With DFT (PBEsol), we obtain for Ca2Pd6Sb(100) (C2/m, monoclinic) (9.5 Å thick film) a surface energy per unit area of 1.24 J/m².
Calculations on the (100) surface of ScMn4P2 (P42/mnm) (13.5 Å film) with DFT (PBEsol) (remark: doubtful) yield an electron work function of 4.86 eV.
Calculations on ordered In0.625Ga0.375Te0.25Se0.75 (Cm, monoclinic) with PET-OMAD-S+D3(BJ) (machine-learned potential) (remark: without LO-TO splitting) yield a top zone-centre optical mode of 258 1/cm.
With MS-PBEl, we obtain for HfFeP(100) (Pnma, orthorhombic) (9.3 Å thick film) an electron work function of 4.62 eV.
With r2SCAN+rVV10, we obtain for a neutral As-on-Ga antisite (site 1 of 6) in Ga8As5Sb3 (Pmm2) (32-atom cell) a net spin magnetization integrated over the cell of 0.072 μB and a maximum local spin moment of 0.011 μB.
Calculations on Mg5NiZn4 (P4/mmm, tetragonal) with PET-OMat-S (machine-learned potential) yield a second-order elastic constant C44 of 41.87 GPa and a Hill-averaged Poisson ratio of 0.333.
Calculations on a neutral vacant sulfur site (site 6 of 7) in ordered TaWS3.5Te0.5 (P1, triclinic) (relative to the pure elements, supercell of 24 atoms) with r2SCAN+D3(BJ)-ATM (remark: doubtful: it includes the strain energy of another functional's geometry) yield a formation enthalpy of 3.14 eV.
Calculations on AgSn2Bi(001) (Cmcm, orthorhombic) (4.3 Å thick film) with GAM yield an electron work function of 4.23 eV.